LAK on r2SCAN geometries run on amorphous multicomponent oxide with In, Ga and Zn cations in a mole ratio of 2:1:3, 90 O atoms, defect-free, melt-quenched sample 7 (remark: such values missed their lab check; a learned potential made the glass) finished: average magnitude of the ¹⁷O quadrupole coupling constant C_Q over all O atoms = 3.01 MHz, mean absolute ¹⁷O quadrupolar coupling constant C_Q over the 34 sites coordinated by 3 metal atoms = 4.20 MHz, mean absolute ¹⁷O quadrupolar coupling constant C_Q over the 54 sites coordinated by 4 metal atoms = 2.34 MHz
r2SCAN with semicore states run on In-Ga-O in the amorphous phase (In:Ga at. ratio 2:1), 108 O atoms, defect-free, melt-quenched sample 5 (remark: such values missed their lab check; a learned potential made the glass) finished: average magnitude of the ¹⁷O quadrupole coupling constant C_Q over all O atoms = 3.42 MHz, mean absolute ¹⁷O quadrupolar coupling constant C_Q over the 47 sites coordinated by 3 metal atoms = 4.78 MHz, mean absolute ¹⁷O quadrupolar coupling constant C_Q over the 61 sites coordinated by 4 metal atoms = 2.37 MHz
r2SCAN with semicore states run on Ga-Zn-O in the amorphous phase (Ga:Zn at. ratio 5:1), 102 O atoms, defect-free, melt-quenched sample 3 (remark: such values missed their lab check; a learned potential made the glass) finished: average magnitude of the ¹⁷O quadrupole coupling constant C_Q over all O atoms = 4.90 MHz, mean absolute ¹⁷O quadrupolar coupling constant C_Q over the 3 sites coordinated by 2 metal atoms = 5.10 MHz, mean absolute ¹⁷O quadrupolar coupling constant C_Q over the 84 sites coordinated by 3 metal atoms = 5.21 MHz, mean absolute ¹⁷O quadrupolar coupling constant C_Q over the 15 sites coordinated by 4 metal atoms = 3.12 MHz
LAK on r2SCAN geometries run on amorphous In-Ga-Zn oxide (In:Ga:Zn = 5:1:6), 90 O atoms, defect-free, quenched sample 5 (remark: such values missed their lab check; a learned potential made the glass) finished: average magnitude of the ¹⁷O quadrupole coupling constant C_Q over all O atoms = 2.86 MHz, mean absolute ¹⁷O quadrupolar coupling constant C_Q over the 24 sites coordinated by 3 metal atoms = 4.10 MHz, mean absolute ¹⁷O quadrupolar coupling constant C_Q over the 66 sites coordinated by 4 metal atoms = 2.41 MHz
LAK on r2SCAN geometries run on a-In₂O₃, 108 O atoms, defect-free, melt-quenched sample 6 (remark: such values missed their lab check; a learned potential made the glass) finished: average magnitude of the ¹⁷O quadrupole coupling constant C_Q over all O atoms = 2.82 MHz, mean absolute ¹⁷O quadrupolar coupling constant C_Q over the 31 sites coordinated by 3 metal atoms = 4.41 MHz, mean absolute ¹⁷O quadrupolar coupling constant C_Q over the 76 sites coordinated by 4 metal atoms = 2.18 MHz
r2SCAN with semicore states run on amorphous multicomponent oxide with In, Ga and Zn cations in a mole ratio of 2:3:1, 102 O atoms, defect-free, melt-quenched sample 6 (remark: such values missed their lab check; a learned potential made the glass) finished: average magnitude of the ¹⁷O quadrupole coupling constant C_Q over all O atoms = 4.10 MHz, mean absolute ¹⁷O quadrupolar coupling constant C_Q over the 68 sites coordinated by 3 metal atoms = 4.88 MHz, mean absolute ¹⁷O quadrupolar coupling constant C_Q over the 33 sites coordinated by 4 metal atoms = 2.44 MHz
DFT-r2SCAN run on amorphous Ga-Zn oxide (Ga:Zn = 1:5), defect-free (remark: such values missed their lab check; a learned potential made the glass) finished: ensemble average of the mean ¹⁷O C_Q magnitude over 7 quenched structures = 3.01 MHz, average magnitude of the ¹⁷O quadrupole coupling constant C_Q, lowest of 7 melt-quenched structures = 2.86 MHz, average magnitude of the ¹⁷O quadrupole coupling constant C_Q, highest of 7 melt-quenched structures = 3.09 MHz, 1σ of the mean absolute ¹⁷O C_Q over 7 quenched samples = 0.08 MHz, mean size of the quadrupole coupling C_Q of ⁶⁷Zn, mean over 7 quenched samples = 22.3 MHz, lowest average absolute ⁶⁷Zn quadrupole coupling constant C_Q of 7 quenched models = 21.1 MHz